We ran DD-PBE0 on HSE06 geometries on the La_Zr-Ti_Zr complex in monoclinic ZrO2 (charge -2, spin 1/2, about C1 symmetry, nucleus: Zr with 7 O at 2.06 to 2.23 Å, 3.27 Å from the atom with the most spin) (remark: not checked against measurements) and found that its ⁹¹Zr quadrupole coupling constant CQ is -25.9 MHz.

We ran PBEsol on HSE06 geometries on W on Hf's site next to a vacancy of O in HfZrO4 [Pc] (polar orthorhombic phase, Hf and Zr in alternate (001) planes, charge +1, spin 1/2, on the O site with 2 Hf and 2 Zr at a mean 2.19 Å, about C1 symmetry, nucleus: Zr with 6 O at 2.06 to 2.23 Å, 3.41 Å from the atom with the most spin) (remark: not checked against measurements) and found that its ⁹¹Zr quadrupole coupling constant CQ is -47.6 MHz.